1. 2H-ScCuO₂ in P6₃/mmc: AM05 electron effective mass m* 1.04 m_e
2. rocksalt CaO, -1.6% uniaxial strain along [111]: DFT-PBE electron effective mass m* 0.58 m_e; vs measured: unstrained CaO (phase not stated): electron mass = 0.5 m_e (700 K, Hall mobility)
3. rock-salt SrS in Fm-3m, +3.6% biaxial strain in the (001) plane, other dimensions held: DFT-PBE (remark: doubtful) electron effective mass m* 0.44 m_e
4. AlB₂N₂P in I-4m2, +1.2% biaxial strain in the (001) plane: DFT-PBE electron effective mass m* 0.37 m_e